According to r2SCAN, Ga$_{2}$AgCa$_{6}$ (P4$_{2}$/mnm, No. 136) has an Im ε$_{inter}$ at ħω = 3 eV of 3.7 and an Im ε$_{inter}$ at ħω = 5 eV of 3.9.
According to r2SCAN, In$_{7}$La$_{3}$ (Cmmm, No. 65) has an Im ε$_{inter}$ at ħω = 3 eV of 8.5 and an Im ε$_{inter}$ at ħω = 5 eV of 7.6.
At the r2SCAN level, half-Heusler BiNiMg shows an Im ε$_{inter}$ at ħω = 3 eV of 23 and an Im ε$_{inter}$ at ħω = 5 eV of 12.
At the r2SCAN level, C14 Laves phase V$_{2}$Ta shows an Im ε$_{inter}$ at ħω = 3 eV of 19 and an Im ε$_{inter}$ at ħω = 5 eV of 16.
At the r2SCAN level, Zn$_{4}$Pd$_{3}$ (Immm, No. 71) shows an Im ε$_{inter}$ at ħω = 0.5 eV of 59, an Im ε$_{inter}$ at ħω = 0.75 eV of 34, an Im ε$_{inter}$ at ħω = 1 eV of 21, an Im ε$_{inter}$ at ħω = 1.25 eV of 16, an Im ε$_{inter}$ at ħω = 1.5 eV of 13 and an Im ε$_{inter}$ at ħω = 2 eV of 11.
According to r2SCAN, Al$_{6}$NiGe$_{2}$ (P$\bar{6}$2m, No. 189) has an Im ε$_{inter}$ at ħω = 3 eV of 29 and an Im ε$_{inter}$ at ħω = 5 eV of 5.7.
According to r2SCAN, Pd$_{3}$Li$_{2}$B (P4$_{3}$32, No. 212) has an Im ε$_{inter}$ at ħω = 3 eV of 9.9 and an Im ε$_{inter}$ at ħω = 5 eV of 3.7.
According to r2SCAN, Al$_{3}$GaCu$_{12}$ (P4/mmm, No. 123) has an Im ε$_{inter}$ at ħω = 3 eV of 11 and an Im ε$_{inter}$ at ħω = 5 eV of 7.2.